Calculated properties

tetragonal ordered In0.5Ga0.5As (I-42m, No. 121), neutral missing As atom (v_As) (next to 1 Ga and 3 In), 32-atom cell, from the pure elements by r²SCAN-L (remark: doubtful: it includes the strain energy of another functional's geometry) → defect formation energy 2.40 eV
Ti3Nb2Al2C3 (R3m), neutral C vacancy (site 2 of 3), 40-atom cell, from the pure elements by HSE06 hybrid DFT (remark: doubtful: it includes the strain energy of another functional's geometry) → defect formation energy 2.63 eV
tetragonal PdCs2H2 (I4/mmm, No. 139), neutral missing H atom (v_H), 25-atom cell, from the pure elements by DFT (PBEsol) → defect formation energy 1.51 eV
tetragonal Al2AuPtCa (P4/nmm, No. 129), neutral missing Ca atom (v_Ca), 30-atom cell, from the pure elements by r2SCAN meta-GGA → defect formation energy 3.26 eV
cubic Ni4PtHf (F-43m, No. 216), neutral Hf-on-Ni antisite (Hf_Ni), 24-atom cell, from the pure elements by r2SCAN meta-GGA → defect formation energy 0.34 eV
trigonal NbZrCAs (P-3m1, No. 164), neutral As-on-C antisite (As_C) (next to 6 Zr), 32-atom cell, from the pure elements by MS0 (remark: doubtful: it includes the strain energy of another functional's geometry) → defect formation energy 1.44 eV
trigonal SbTeCl (P3m1, No. 156), neutral Te-on-Cl antisite (Te_Cl), 27-atom cell, from the pure elements by PET-OMat-S+D3(BJ) (machine-learned potential) → defect formation energy 1.61 eV
monoclinic CoRhRuMo (Pm, No. 6), neutral missing Mo atom (v_Mo) (site 2 of 2), 32-atom cell, from the pure elements by DFT (PBEsol) (remark: doubtful: the cells may be in different spin or electronic states, so their differences needn't come from the stated change) → defect formation energy 3.62 eV
tetragonal CrW3V4 (P4/mmm, No. 123), neutral missing vanadium atom (Va_V) (14-fold site), 32-atom cell, from the pure elements by SevenNet-l3i5 (machine-learned potential) → defect formation energy 2.77 eV
monoclinic AlGaBN3 (Cc, No. 9), neutral Al-on-N antisite (Al_N) (site 1 of 3), 36-atom cell, from the pure elements by r2SCAN meta-GGA → defect formation energy 9.26 eV
Cs2AsTe3 (P21/c), neutral Cs interstitial, 24-atom cell, from the pure elements by r2SCAN meta-GGA → defect formation energy -0.34 eV
monoclinic ordered Ga0.75Al0.25As0.5Sb0.5 (C2, No. 5), neutral Ga-on-Al antisite (Ga_Al), 32-atom cell, from the pure elements by HSE06 hybrid DFT (remark: doubtful: it includes the strain energy of another functional's geometry) → defect formation energy 0.18 eV
tetragonal VCa6O8 (I4/mmm, No. 139), neutral Ca self-interstitial (Ca_i), 30-atom cell, from the pure elements by r2SCAN meta-GGA (remark: doubtful: it includes the strain energy of another functional's geometry) → defect formation energy -2.78 eV
Na3InP2O8 (C2/m), neutral Na vacancy (6-fold site), 42-atom cell, from the pure elements by r2SCAN meta-GGA → defect formation energy 5.21 eV
monoclinic WCaO4 (P2/c, No. 13), neutral Ar interstitial (Ar_i), 24-atom cell, from the pure elements by DFT (PBEsol) → defect formation energy 4.87 eV
tetragonal NiCo2Fe4Mn (I4/mmm, No. 139), neutral missing Ni atom (v_Ni), 32-atom cell, from the pure elements by PET-OMat-S (machine-learned potential) → defect formation energy 1.45 eV
rhombohedral AlFeRuMn (R3m, No. 160), neutral Fe-on-Mn antisite (Fe_Mn), 32-atom cell, from the pure elements by r2SCAN meta-GGA (remark: doubtful: it includes the strain energy of another functional's geometry) → defect formation energy 0.22 eV
orthorhombic CuPS (Pnma, No. 62), neutral S-on-P antisite (S_P), 24-atom cell, from the pure elements by r2SCAN meta-GGA → defect formation energy 1.31 eV
Ge2Si13C (Cm), neutral Si vacancy (site 2 of 13), 32-atom cell, from the pure elements by PET-OMAD-S (machine-learned potential) → defect formation energy 2.14 eV
YCuSi (P63/mmc), neutral Y interstitial, 24-atom cell, from the pure elements by r²SCAN-L (remark: doubtful: it includes the strain energy of another functional's geometry) → defect formation energy 3.56 eV
monoclinic LaLi3At6 (C2, No. 5), neutral missing Li atom (v_Li) (site 3 of 3), 30-atom cell, from the pure elements by PET-MAD-S 1.6 (machine-learned potential) → defect formation energy 2.56 eV
La2Pt4Ga3Si (P-4m2), neutral Si-on-Ga antisite (4-fold site), 30-atom cell, from the pure elements by DFT (PBEsol) → defect formation energy -0.47 eV
tetragonal LaSrAs2O8 (I-4, No. 82), neutral missing O atom (v_O) (site 2 of 2), 24-atom cell, from the pure elements by MACE-MPA-0 (machine-learned potential) → defect formation energy -0.62 eV
hexagonal VS (P-6m2, No. 187), neutral missing vanadium atom (Va_V), 36-atom cell, S-rich by rVV10 (remark: doubtful: it includes the strain energy of another functional's geometry) → defect formation energy -1.43 eV
I (C2), neutral I vacancy (site 3 of 4), 24-atom cell, from the pure elements by HSE06+D3(BJ) (remark: doubtful: it includes the strain energy of another functional's geometry) → defect formation energy 1.12 eV
rhombohedral WVNb2C3 (R3m, No. 160), neutral W-on-vanadium antisite (W_V), 28-atom cell, from the pure elements by HSE06 hybrid DFT (remark: doubtful: it includes the strain energy of another functional's geometry) → defect formation energy 0.65 eV
rhombohedral BiFe2NaO6 (R3, No. 146), neutral missing Bi atom (v_Bi), 40-atom cell, from the pure elements by r²SCAN+rVV10 (remark: doubtful: it includes the strain energy of another functional's geometry) → defect formation energy 5.43 eV
tetragonal GaIrZr4 (P4/mcc, No. 124), neutral missing Zr atom (v_Zr), 24-atom cell, from the pure elements by HSE06 hybrid DFT (remark: doubtful: it includes the strain energy of another functional's geometry) → defect formation energy 2.93 eV
monoclinic ordered Cd0.125Zn0.875S0.875Se0.125 (Pm, No. 6), neutral missing S atom (v_S) (site 1 of 7), 32-atom cell, from the pure elements by r²SCAN+rVV10 → defect formation energy 4.30 eV
orthorhombic Au4Mg4Ba3 (Immm, No. 71), neutral B interstitial (B_i), 33-atom cell, from the pure elements by HSE06 hybrid DFT (remark: doubtful: it includes the strain energy of another functional's geometry) → defect formation energy 2.12 eV
trigonal IrZr6Te2 (P31m, No. 157), neutral missing Zr atom (v_Zr) (14-fold site), 27-atom cell, from the pure elements by SevenNet-l3i5 (machine-learned potential) → defect formation energy 1.48 eV
tetragonal ZnPt6W (P4/mmm, No. 123), neutral missing Zn atom (v_Zn), 32-atom cell, from the pure elements by vdW-DF2 → defect formation energy 1.23 eV